DFT results

RuGa2 (Fddd) | r²SCAN | calculated energy band gap: 0.26 eV [experiment: optical gap 0.85 eV (298 K)]
K2PtS2 (Immm), start: r²SCAN | GW (G0W0 from r2SCAN) | calculated energy band gap: 2.79 eV
MnRhIr2Si2 (Pm) | r²SCAN | calculated energy band gap: 0.00 eV
As2O3 (Fdd2) | HSE06 | calculated energy band gap: 4.64 eV [experiment: As2O3 (phase not stated): band gap 4.0 eV]
Na3AuPb4 (Pmmn) | r2SCAN+rVV10 | calculated energy band gap: 0.00 eV
YHf2O5F (Pc) | HSE06 | calculated energy band gap: 5.69 eV
Be3Sc2O3(BO3)2 (P3) | r²SCAN | calculated energy band gap: 4.81 eV
ordered Ba0.5Sr0.5HfO3 (Imm2) | HSE06 | calculated energy band gap: 5.52 eV
Ca2Mg2TiSiO8 (Pmn21) | r2SCANh | calculated energy band gap: 6.16 eV
N2S3Br (P-1) | r2SCAN+D4 | calculated energy band gap: 1.34 eV
Sc2Ni2GeTe (P-4m2) | r²SCAN | calculated energy band gap: 0.12 eV
La2Mn3RuSi4 (C2/m) | r²SCAN | calculated energy band gap: 0.00 eV
CaAgP (P-62m) | HSE06 | calculated energy band gap: 0.18 eV
Hf5CuSb3 (P63/mcm) | HSE06 | calculated energy band gap: 0.00 eV
Na2Mg3C6Cl8 (P-3m1) | r2SCAN+rVV10 | calculated energy band gap: 0.00 eV
Tl2SiTe3 (P-1) | HSE06 | calculated energy band gap: 1.17 eV